DFT results

Crystal & Case & Functional & Remark & Segregation energy from its most stable form, off the lattice sites beside an empty Cu site, in bulk CuAl2 (negative if bound) (most stable site) [eV] \\
\hline
S substituted on the Cu sublattice at the Al-terminated θ-CuAl$_{2}$(001) ‖ Ta-terminated WC-type TaN(0001) coincidence interface & one solute atom per 1.08 nm², matched at 3:15 surface cells, rotated by 15°, TaN strained by 0.1% and -3.7% & RPBE & not checked against measurements; an idealized interface, with no sites tried inside the TaN; the solute relaxes over 1 Å off that site & -1.31 \\